Task: estimate the PBEsol result for Ru at the Σ5 (210)[001] symmetric tilt grain boundary in fcc Cu (on Cu sites, solute coverage 7.0 atoms/nm²) (remark: the functionals differ on the solute's moment).
Answer: magnetic moment of the Ru solute 0.53 μB